Computed values

Within GGA-PBEsol, LiZrIrSn in P42/mmc, tetragonal is found to have a calculated energy gap of 0.00 eV.